First-principles data

LaLuS₃ in #156 was studied in HSE06@PBE, where its calculated lowest direct band-gap energy E_dir equals 3.344 eV.